Crystal; Symmetry; Case; Theory; Remark; Nearest-neighbor Er–C distance (4 C atoms) [Å]; k_stretch(Er–C) for the 4 nearest C atoms [eV/Å²]
3C-SiC; F-43m; Er on Si's site, charge -1; DFT-PBEsol; from a small supercell, whose images affect the defect strongly; 2.18; 13.3